{"formula": "(110) tetragonal Y5Bi4S surface", "sg": "I4/m", "case": "thickness t = 6.8 Å", "xc": "HSE06 hybrid DFT", "electronic density of states near the Fermi level (within about 0.2 eV) [states/eV per atom]": 0.377}
{"formula": "tetragonal Ca2MgCu3As4", "sg": "P-4m2", "xc": "GGA-PBEsol", "electronic density of states near the Fermi level (within about 0.4 eV) [states/eV per atom]": 0.137}
{"formula": "tetragonal PaP2", "sg": "P4/nmm", "case": "protactinium-site yttrium, substitution level 1/8", "xc": "MACE-MPA-0 (machine-learned potential)", "ΔE_sub [eV]": 0.17}
{"formula": "monoclinic In3Ga4AlSb8", "sg": "Cm", "case": "neutral aluminum-on-antimony antisite defect (site 7 of 8), supercell size: 48 atoms, reference: pure elements", "xc": "r2SCAN meta-GGA", "ΔEf [eV]": 1.91}
{"formula": "tetragonal Sc3Pd2Cu", "sg": "P4/mmm", "xc": "GGA-PBEsol", "bulk modulus B [GPa]": 114}
{"formula": "Hf3ZrC2N2", "sg": "C2/m", "xc": "r2SCAN meta-GGA", "ΔEf [eV atom⁻¹]": -1.58}
{"formula": "(110) monoclinic Ba8Pt3Pd2 surface", "sg": "C2/m", "case": "thickness t = 15.3 Å", "xc": "PET-OMAD-S (machine-learned potential)", "surface energy per unit area [J/m²]": 0.34}
{"formula": "tetragonal Pt3Al", "sg": "P4/mbm", "case": "aluminum-site zirconium, substitution level 1/8", "xc": "r2SCAN+SOC", "remark": "doubtful: it includes the strain energy of another functional's geometry", "ΔE_sub [eV]": -1.23}
{"formula": "(110) monoclinic TlInF3 surface", "sg": "C2/m", "case": "thickness t = 12.5 Å", "xc": "r2SCAN meta-GGA", "average nearest-neighbor distance [Å]": 2.202, "z_max − z_min of the slab's atomic positions [Å]": 11.65, "separation of the closest pair of atoms [Å]": 2.082}
{"formula": "(100) tetragonal In4GaAs5 surface", "sg": "I-4", "case": "thickness t = 14.2 Å", "xc": "r2SCAN+SOC", "remark": "doubtful: it includes the strain energy of another functional's geometry", "surface energy per unit area [J/m²]": 0.89}
{"formula": "orthorhombic Hf2TaMoSi2", "sg": "Pmc21", "case": "neutral vacancy on the tantalum sublattice, supercell of 24 atoms", "xc": "r2SCAN meta-GGA", "average outward displacement of the defect's nearest neighbors [Å]": -0.065, "largest displacement of a host atom [Å]": 0.156}
{"formula": "cubic Fr2AgGaF6", "sg": "Fm-3m", "case": "neutral vacancy on the fluorine sublattice, supercell of 30 atoms", "xc": "HSE06 hybrid DFT", "calculated largest spacing between adjacent energy levels near the Fermi level [eV]": 3.363, "calculated energy gap between occupied and unoccupied states [eV]": 0.000}